Q: What does r2SCAN+rVV10 give for Cu3MgBr5 in P1?
A: The net spin moment is 0.00 μB/atom.

Task: estimate the r2SCAN+U result for CoCr2O6 in P42/mnm.
Answer: net spin moment 0.33 μB/atom